Computed values

Formula & Space group & Case & observed & Method & Remark & Result \\
\hline
Pt2Co5Cu & Cmmm, orthorhombic & - & - & GGA-PBEsol & - & bulk modulus 234 GPa \\
Pt5Sn & Cmmm, orthorhombic & neutral vacancy on the Sn sublattice, Sn-rich limit, 36-atom supercell & - & GGA-PBEsol & - & defect formation enthalpy ΔHf 2.43 eV \\
RuIrO4 (110) & I41md, tetragonal & d_slab = 8.9 Å & - & r2SCAN meta-GGA & - & theoretical energy gap 0.00 eV \\
Ta5VC3 & P3m1 & neutral Ta vacancy (site 2 of 5), 36-atom cell, from the pure elements & - & r²SCAN+SOC & doubtful: it includes the strain energy of another functional's geometry & defect formation enthalpy ΔHf 5.26 eV \\
AgGa3Al & P63mc, hexagonal & - & - & r2SCAN meta-GGA & doubtful: it includes the strain energy of another functional's geometry & enthalpy of formation 0.07 eV per atom \\
YGaAl2 & P4/mmm, tetragonal & substitutional Sn impurity at the Al site, 1 out of 16 & - & HSE06 hybrid DFT & - & density of states within about 0.4 eV of the Fermi energy 0.303 states/eV per atom \\
CaCuAs & P-62m & (10-10) surface, 11.7 Å film & - & GGA-PBEsol & - & surface energy γ 1.04 J/m2 \\
zinc germanium arsenide & P-4m2, tetragonal & substitutional Bi impurity at the Ge site, 1 out of 8 & - & PET-OMAD-S (machine-learned potential) & - & ΔE_sub 0.85 eV \\
AsS2 & P21, monoclinic & substitutional Ga impurity at the As site (site 3 of 4), 1 out of 8 & - & HSE06+D3 & - & theoretical maximum gap around the Fermi energy 2.418 eV; theoretical HOMO-LUMO gap 2.418 eV \\
bcc chromium (311) & - & d_slab = 11.5 Å & Cr (bcc, Im-3m): mean surface energy 2.2 J/m² & GGA-PBEsol & - & surface energy γ 3.95 J/m2 \\
AgCu2SbSe4 & I-42m, tetragonal & substitutional Bi impurity at the Sb site, 1 out of 4 & - & r2SCAN meta-GGA & - & density of states within about 0.4 eV of the Fermi energy 0.344 states/eV per atom \\
BaHfAs2O8 & P-3, trigonal & substitutional Ge impurity at the As site, 1 out of 6 & - & GGA-PBEsol & - & total spin magnetic moment of the cell 1 μB; maximum local spin moment 0.408 μB \\
cadmium indate & I41/amd, tetragonal & substitutional Si impurity at the O site, 1 out of 16 & - & r2SCAN meta-GGA & - & lattice parameter a 6.622 Å; unit-cell edge length c 9.353 Å; average nearest-neighbor distance at the 4-coordinate dopant site 2.600 Å; volume change per atom 4.464 % \\
Mg3Co4Si4 & I-43m, cubic & substitutional Cd impurity at the Mg site, 1 out of 12 & - & optB88-vdW & doubtful: it includes the strain energy of another functional's geometry & ΔE_sub 0.92 eV \\
Hf3ZrCN2 & R3m, rhombohedral & substitutional Cl impurity at the N site (next to 6 Hf), 1 out of 8 & - & optB88-vdW & - & density of states within about 0.4 eV of the Fermi energy 0.418 states/eV per atom \\
Nb2B3 & Cmcm & (001) surface, 4.7 Å film & - & GGA-PBEsol & - & surface energy γ 3.50 J/m2 \\
Sr2IrAuIn4 & Amm2, orthorhombic & neutral vacancy on the Au sublattice, 32 atoms/cell & - & HSE06 hybrid DFT & - & density of states within about 0.4 eV of the Fermi energy 0.410 states/eV per atom \\
SnGe3Se8 & C2 & I substituting for Se (site 4 of 4), 1 in 24 & - & vdW-DF3-opt2 & doubtful: it includes the strain energy of another functional's geometry & ΔE_sub 0.46 eV \\
Be6Cd2Zn4Te11Br & P3m1, trigonal & distant dopant pair & - & r²SCAN0 & - & theoretical HOMO-LUMO gap 2.312 eV \\
MgLa2Co2 (100) & P4/mbm, tetragonal & d_slab = 10.9 Å & - & HSEsol+SOC & - & theoretical energy gap 0.00 eV \\
Tl2HgSnS4 & C2, monoclinic & - & - & SCAN+rVV10 & - & hole eff. mass (directional harmonic avg.) 0.639 m_e \\
manganese mononitride & I4/mmm, tetragonal & substitutional O impurity at the N site, 1 out of 16 & - & HISS & doubtful: the result may have an error that comes from the set-up or the analysis & total spin magnetic moment of the cell 0.300 μB \\
Pd8ZnIn2 (110) & C2/m, monoclinic & d_slab = 3.9 Å & - & WC & doubtful: it includes the strain energy of another functional's geometry & surface energy γ 1.80 J/m2 \\
MoRu3Ni2 & Amm2, orthorhombic & - & - & PET-OMat-S (machine-learned potential) & - & min. optical phonon freq. at Γ (imag. as negative) 109.1 1/cm \\
Ca3Sn5GeP6 & Cm & - & - & r²SCAN+rVV10 & - & calculated density 4.542 g/cm³; average nearest-neighbor distance ⟨dNN⟩ 2.684 Å; lattice parameter a 6.939 Å; b lattice parameter 12.02 Å; unit-cell edge length c 8.830 Å; conventional unit cell angle β 105.2 degrees \\
Ti4ZnAl11 & P4mm & Cd substituting for Al (site 4 of 7), 9.09% Cd & - & rSCAN & - & density of states within about 0.4 eV of the Fermi energy 0.387 states/eV per atom \\
AgAuN2O6 & P2 & - & - & MACE-MPA-0+D3(BJ) (machine-learned potential) & - & mean atomic volume 14.2 A^3/atom \\
RhCoNi4Al6 & Pmm2, orthorhombic & neutral vacancy on the Ni sublattice (site 2 of 4), pure-element reservoirs, 24-atom supercell & - & SevenNet-0 (machine-learned potential) & - & defect formation enthalpy ΔHf 0.98 eV \\
K3Sb2 (110) & C2/c, monoclinic & d_slab = 19.3 Å & - & vdW-DF3-opt2 & - & vacuum work function 2.23 eV \\
Ca2MnBiO6 (010) & C2/m, monoclinic & d_slab = 11.1 Å & - & MACE-MPA-0 (machine-learned potential) & not the ground state & surface energy γ 1.02 J/m2 \\
BaPt2Cu2Au & Cccm, orthorhombic & - & - & r2SCAN meta-GGA & - & enthalpy of formation -0.38 eV per atom \\
ThCd2 & P6/mmm & - & - & r²SCAN+SOC & - & density of states within about 0.4 eV of the Fermi energy 0.755 states/eV per atom \\